Computed values

At the HSE06 level, Sn on Al's site in rhombohedral LaAlO3 (R-3c) (in its lowest form at each charge) (remark: rough, as the host's stress is far from linear; a charge isn't stable at this strain; not checked against measurements) shows a (+1/-1) charge transition level above the VBM at -1% strain under uniaxial stress along [100], most favorable defect orientation of 5.218 eV.